Simulation summary

* wurtzite ZnO in P63mc, C on Zn's site, charge +2, C relaxed off the site: PBEsol (partly with r2SCAN force constants) + T-matrix (remark: not checked against measurements; the defect's scattering is probably a little low; a weak resonance can come from the cell's size; rough, as an atom is too loosely held to be harmonic) resonant phonon-scattering frequency 1.3 THz